DFT results

crystal	case	theory	remark	initial-state O 1s binding-energy shift (relative to its element's mean in the defect-free film) [eV]	initial-state O 1s binding-energy shift (relative to the same atom without the defect) [eV]
a-InGaZnO4 (cooling rate 3 K/ps)	O atom (bonded to 1 In, 1 Ga and 1 Zn; to 2 Ga and 1 Zn without the defect; 2.72 Å from the defect) at an O vacancy holding two H (charge +2; as one H on metal and a hydroxyl; the missing O was bonded to 1 In, 1 Ga and 1 Zn; nearest metals In at 2.0 Å, Ga at 2.0 Å, Zn at 2.5 Å, Zn at 2.9 Å and Ga at 2.9 Å)	r²SCAN	not checked against measurements; a learned potential made the glass; without the cell's charged background, about 0.2 eV higher per unit of positive charge; with the core hole its sign may differ	0.13	0.52